First-principles data

With r2SCAN+D3(BJ)+SOC, we obtain for NbRu3Ge2 (space group P4/mmm) a density of states N(E) averaged over approximately EF ± 0.2 eV of 0.541 states/eV per atom.